## ordered Cd0.5Zn0.5S0.75Se0.25 (Pmm2)
PET-MAD-S 1.6 (machine-learned potential) results
lowest zone-center optical phonon frequency (negative if imaginary): 45.53 1/cm
κl,avg (300 K): 8.347 W m-1 K-1
Tr(κL)/3 at 300 K with zero isotopic mass variance: 8.659 W m-1 K-1

## PdAuZn (I4mm), +2.25% biaxial strain in the (001) plane, other dimensions held
PET-OMAD-S (machine-learned potential) results
lowest zone-center optical phonon frequency (negative if imaginary): 89.14 1/cm

## V2C (R-3m), fixed Mo2C cell
HSE results
lowest zone-center optical phonon frequency (negative if imaginary): 197.2 1/cm

## In5GaAs2Sb4 (P3m1)
r²SCAN results
lowest zone-center optical phonon frequency (negative if imaginary): 24.34 1/cm